the Ti-Co-Cu compound TiCoCu in I4mm, tetragonal (pressurized to 2.5 GPa) was studied in r2SCAN meta-GGA, where its volume equals 13 Å³/atom.

Within DFT-LDA, barium indium gallium oxide (Ba₂InGaO₅) in Cm, monoclinic is found to have a calculated smallest direct gap of 2.074 eV.

SrCu3Ge4O12 in Im-3 was studied in DFT (PBEsol), where its largest spin moment on one atom equals 0.607 μB.

Within r2SCAN meta-GGA, CuGa₂PS₂ in I4̄m2, tetragonal (+3% [001] uniaxial strain) is found to have a volume of 19 Å³/atom.

Within HSE06+D3(BJ), ordered WSe₁.₅Te₀.₂₅S₀.₂₅ in P1, triclinic is found to have an energy of formation of -0.5 eV/atom.

Within r2SCAN meta-GGA, the Co-Pd-Ni-Sn compound CoPd₄NiSn₂ in Amm2, orthorhombic (remark: doubtful: it includes the strain energy of another functional's geometry) is found to have an energy of formation of -0.3 eV/atom.

Ga₃PAs₂ in I4̄m2, tetragonal was studied in DFT (PBEsol), where its lowest optical phonon at the zone centre (negative if imaginary) equals 69.40 cm⁻¹.

Within r2SCAN meta-GGA, Nb₂WSi₃C₆ in P3m1, trigonal is found to have a lattice constant a of 3.185 Å, a lattice constant c of 16.39 Å, a density of 6.064 g/cm³ and a mean distance to the nearest neighbour of 1.953 Å.